DFT results

h-BN [P63/mmc, no. 194], hydrogen at an interstitial site next to boron-site silicon, measured cell parameters, net charge +1, electron spin 1/2, defect symmetry close to Cs / r2SCAN on HSE06 geometries (remark: this charge is never the stable one) / N↑ − N↓ summed over all B atoms: 0.08 electrons / N↑ − N↓ summed over all H atoms: 0.02 electrons / N↑ − N↓ summed over all N atoms: 0.32 electrons / N↑ − N↓ summed over all Si atoms: 0.58 electrons